With r²SCAN, we obtain for Ga (R-3m) (remark: doubtful) an average vF of 13.53 10⁵ m/s.

With GGA-PBEsol, we obtain for CuMo7 (P4/mmm) a volume per atom of 15.0 Å3/atom.

With GGA-PBEsol, we obtain for Mg2GaAl3O8 (R3m) (remark: without LO-TO splitting) a highest phonon wavenumber at q = 0 (without LO–TO splitting) of 748 cm^-1.

With r²SCAN, we obtain for VRh (Cmmm) (-3% biaxial strain in the (001) plane) a theoretical bandgap energy of 0.00 eV.

With PET-OMat-S (machine-learned potential), we obtain for Mg2WO5 (Cmcm) a min. optical phonon freq. at Γ (imag. as negative) of 65.30 cm^-1.

Calculations on HfTi3O8 (Cm) (-1% biaxial strain in the (001) plane) with r²SCAN yield a unit-cell parameter a of 10.44 angstrom, a length of lattice vector b of 3.807 angstrom, a lattice constant c of 7.698 angstrom, a volumetric mass density of 5.215 g/cm³, an avg. NN distance rNN of 1.937 angstrom and a smallest first-neighbour distance of oxygen of 1.905 angstrom.

Calculations on Ba2ZnAl (Imm2) with HSE yield a min. optical phonon freq. at Γ (imag. as negative) of 46.87 cm^-1.

With DFT-LDA, we obtain for Mg4SeSTe2 (Ama2) (remark: doubtful: it includes the strain energy of another functional's geometry) a formation energy per atom of -1.08 eV per atom.

With r²SCAN, we obtain for YMgAsO (P4/nmm) a formation energy per atom of -2.22 eV per atom.

With PET-OMat-S (machine-learned potential), we obtain for Fe2AlGe (P4/mmm) (P4/mmm order with 67% unlike pairs) a volume per atom of 11.7 Å3/atom.

Calculations on Rh3ReAs4 (Pm) (-1% biaxial strain in the (001) plane) with HSEsol yield a density of states N(E) averaged over approximately EF ± 0.2 eV of 0.378 states/eV per atom, a strain energy Es of 2.934 meV/atom and a mean in-plane stress σ∥ (positive = tensile) of -3.182 GPa.

With MS-B86bl, we obtain for Ti2FeAuCo2Al2 (P-4m2) (remark: not the ground state; doubtful) a net magnetic moment μ of 0.16 μ_B/atom.

With r²SCAN, we obtain for Nd2InGa (P4/mmm) a formation energy per atom of -0.57 eV per atom.

Calculations on TaCoCu4 (F-43m) with SevenNet-l3i5 (machine-learned potential) yield a min. optical phonon freq. at Γ (imag. as negative) of 65.51 cm^-1.

Calculations on SmCoGe (P4/nmm) (on the lattice of SmCoSi) with GGA-PBEsol yield a density of states N(E) averaged over approximately EF ± 0.2 eV of 3.149 states/eV per atom, a spin polarization near the Fermi level of 78.13 % and a maximum local spin moment of 5.500 Bohr magnetons.

Calculations on TaMoCo3Cu (R3m) with SOGGA11 (remark: doubtful) yield a formation energy per atom of 0.04 eV per atom.